{"formula": "amorphous indium gallium zinc oxide with an atomic ratio of In:Ga:Zn = 2:1:3", "case": "In atom (bonded to 5 O; 3.93 Å from the defect) at an O vacancy holding two H (charge 0; as two H on metals; the missing O was bonded to 1 In, 1 Ga and 2 Zn; nearest metals Ga at 1.9 Å, Zn at 2.1 Å, Zn at 2.1 Å, In at 2.4 Å and Zn at 3.3 Å)", "xc": "HSE06 on r2SCAN geometries", "remark": "such values missed their lab check, which had only other elements; a learned potential made the glass", "¹¹⁵In quadrupole coupling C_Q (eQV_zz/h) [MHz]": -321}
{"formula": "the gas-phase dissociative ionization e⁻ + CCl → C + Cl⁺ + 2 e⁻", "xc": "PBE0-D3(BJ)//ωB97X-D3(BJ)", "remark": "not checked against measurements", "thermodynamic threshold energy at 0 K [eV]": 17.29}
{"formula": "homogeneous gas-phase silylation step MoO2Br2 + SiHCl3 → MoO2(SiCl3)Br + HBr", "xc": "PBE0-D3(BJ)//ωB97X-D3(BJ)", "remark": "not checked against measurements; a species has a lower, rearranged form", "reaction enthalpy ΔH_r (298 K) [kJ mol⁻¹]": 114.8}
{"formula": "surface reaction CF2O_ads → CF2_ads + O_ads on single-crystal Rh(111)", "xc": "RPBE//rev-vdW-DF2", "remark": "not checked against measurements", "reaction energy at infinite separation of the adsorbed species [eV]": -0.06}
{"formula": "amorphous Si3N4 with 4.3 NH2 and 4.3 NH per 100 Å² of surface", "case": "reaction N-H* + HfCpCl3 → N-Hf(C5H5)Cl2* + HCl (HfCpCl3 = trichloro(cyclopentadienyl)hafnium) at a full inhibitor layer of acetylacetone (enol) (bound by Hacac + NH2* → C5H7O2* + NH3; 3.4 per nm²), less one molecule per cell,, supercell area 1.16 nm², p_gas = 10 Pa", "xc": "transition-state theory on HSE06-D3(BJ)//r2SCAN+rVV10", "remark": "not checked against measurements; from a constrained structure, not a true saddle; its edge-sharing tetrahedra may be unusually reactive; one patch of a glass that a learned potential made; the separated products may be too high; the slab has a lower form; with estimated vibrations", "common logarithm of the net per-site reaction rate in s⁻¹ at 150 °C, competition from other reactions ignored": -17.9, "common logarithm of the net per-site reaction rate in s⁻¹ at 250 °C, competition from other reactions ignored": -15.2, "common logarithm of the net per-site reaction rate in s⁻¹ at 350 °C, competition from other reactions ignored": -13.3}
{"formula": "TiSi", "sg": "Pnma", "case": "off-center F on Ti's site", "xc": "RPBE", "remark": "not checked against measurements", "ΔE_f relative to the most stable F site (Ti-rich limit set by E_f = 0 for a native defect) [eV]": 5.12, "ΔE_f relative to the most stable F site (Si-rich limit set by E_f = 0 for a native defect) [eV]": 0.00, "ΔE_f relative to the most stable F site (midpoint chemical potentials) [eV]": 1.93}
{"formula": "H interstitial near the nitrided SiO2/4H-SiC interface on the polar (0001) and (000-1) faces", "case": "4.9 Å into the 4H-SiC from interface 1, the Si face, (0001), of 4H-SiC against nitrided SiO2, bonded to 1 C + 1 Si at charge +1, bonded to 2 Si at charge -1", "xc": "HISS", "remark": "one site in one model; a metastable level in HSE06; its depth differs with its charge; the same calculation in HSE06 missed its lab check", "E(0/-1) − E_V in terms of the 4H-SiC valence band edge [eV]": 1.46}
{"formula": "freestanding HfO2 membrane with (111) faces and 5 cation layers, derived from the centrosymmetric Pbcn polymorph", "case": "indexing cell 4.9 × 5.7 × 5.2 Å, biaxial strain: +3%, adsorbates: none", "xc": "r2SCAN+rVV10", "remark": "not checked against measurements", "in-plane stress along the 7.36 Å cell edge in the bulk crystal at the same strain (tensile positive) [GPa]": 10.88, "bulk stress σ_yy at the same strain (y in-plane and perpendicular to the 7.36 Å cell edge, tension positive) [GPa]": 9.23, "abs(σ_xy) of the bulk at equal strain (x ∥ 7.36 Å cell edge, xy = film plane) [GPa]": 0.82, "surface stress f_xx (x along the 7.36 Å cell edge, tensile > 0) [N/m]": 0.74, "τ_⊥ (surface stress normal to the 7.36 Å cell edge, tension positive) [N/m]": 0.80, "magnitude of the surface shear stress along the 7.36 Å cell edge [N/m]": 0.71}
{"formula": "SiH2(NEt2)2 adsorbed on hydroxylated bixbyite Y2O3(111), with 3.1 bridging OH per nm²", "case": "coverage 0.52 × 10¹⁴ cm⁻², molecular state", "xc": "r2SCAN+rVV10", "Q_Bader(adsorbate), net [e]": -0.02, "vacuum-level change caused by the adsorbate [eV]": 0.24}
{"formula": "amorphous indium gallium zinc oxide with an atomic ratio of In:Ga:Zn = 3:1:2", "case": "O atom (bonded to 1 In and 3 Zn; to 1 In and 2 Zn without the defect; 3.33 Å from the defect) at interstitial H (charge -1; as a hydroxyl; nearest metals Zn at 2.5 Å, Ga at 2.6 Å, Zn at 2.6 Å, Zn at 2.6 Å and In at 2.7 Å)", "xc": "r²SCAN", "remark": "not checked against measurements; a learned potential made the glass; it may ionize in a larger cell; metals trap two of the electrons, and in HSE06 such forms are almost never as stable as charge +1; includes a lasting rearrangement of the glass; without the cell's charged background, about 0.2 eV higher per unit of positive charge; with the core hole its sign may differ", "initial-state oxygen 1s core-electron binding energy minus its mean value in the film without defects [eV]": 0.21, "change in the atom's initial-state O 1s binding energy on introducing the defect [eV]": 0.55}
{"formula": "NiAs-type RhTe", "case": "J ∥ [-12-10] on (10-10), single crystal, Fuchs-Sondheimer-type diffuse surfaces with p = 0", "xc": "r2SCAN + a Boltzmann size-effect model", "remark": "not checked against measurements; its bulk resistivity comes from a calculation that missed its lab check", "295 K resistivity of a 5 nm-thick film [μΩ·cm]": 37.7, "295 K resistivity of a 10 nm-thick film [μΩ·cm]": 32.9, "295 K resistivity of a 20 nm-thick film [μΩ·cm]": 30.4}
{"formula": "adsorbate-free Si(001)-(2x1)", "case": "band of the rock of SiH3 bonded to C (the higher in wavenumber of 2 such; 2 modes per cell) at the reacting site after the step SiH4(g) → SiH3* + H* (at the two atoms of one dimer (bare Si and bare C)), 2.4 nm² per periodic cell", "xc": "PBEsol", "remark": "the product may have lower forms", "intensity-weighted band centre (harmonic) [cm⁻¹]": 683}
{"formula": "bare (111)-oriented iridium surface", "case": "surface Ir atom (bonded to 9 Ir, and to Mo of the adsorbate; 0.1 Å above the adsorbate-free surface's top heavy atom) beside intact adsorbed MoO2Cl2, adsorbate coverage of 0.98 per nm²", "xc": "r2SCAN+rVV10", "remark": "partly dissociated, with a bond stretched by over 18%; at best metastable, as a reacted form is lower", "smallest bonded Ir–Ir distance [Å]": 2.65, "maximum bond distance r_max(Ir–Ir) [Å]": 2.86, "bond length between surface Ir and adsorbate Mo [Å]": 2.45}
{"formula": "zinc-blende GaSb", "sg": "F-43m", "case": "Cu on Ga's site", "xc": "DD-RSH-CAM", "remark": "an unsure finite-size correction; spin-orbit coupling matters here, and is left out; may be too deep; less sure for a partly filled d or f shell; a charge may not be stable; this method missed its lab check", "acceptor ionization energy (0/−) [eV]": 0.19, "(0/−) thermodynamic transition level below the conduction band edge [eV]": 0.82, "(−/2−) thermodynamic transition level above the valence band edge [eV]": 0.36, "(−/2−) thermodynamic transition level below the conduction band edge [eV]": 0.65}
{"formula": "the reaction BH3* + Cl* → BH2* + HCl* on Mo(321)", "xc": "rev-vdW-DF2", "remark": "the barrier may be too low, as DFT didn't follow the whole path", "TS B···H distance (bond cleavage) [Å]": 3.06, "r(H···Cl) of the newly forming bond in the transition structure [Å]": 1.32, "magnitude of the TS imaginary frequency with the slab atoms held fixed [cm⁻¹]": 184, "net Bader charge of the adsorbate at the transition state [e]": -0.74, "ΔE_ZPE‡ for the forward reaction [eV]": -0.06}
{"formula": "gas-phase dissociative ionization e⁻ + SiH3(OtBu) → SiH2(OtBu) + H⁺ + 2 e⁻", "xc": "CCSD(T)//ωB97X-D3(BJ)", "remark": "not checked against measurements", "thermodynamic threshold energy at 0 K [eV]": 17.53}